Calculated properties

CeYBr5 (space group P21/m) by r2SCAN+rVV10 → volume 30.0 A^3/atom
Y13Ag2 (space group P-1) by r²SCAN → worst-axis ρ0λ 48.9 ×10⁻¹⁶ Ω m², transport spin polarization -10 %
Ti4Ni4Ge7 (space group I4/mmm) by r²SCAN → K0 160 GPa
CsMgCd3As3 (space group Pmm2) by r2SCAN+rVV10 → volume 27.1 A^3/atom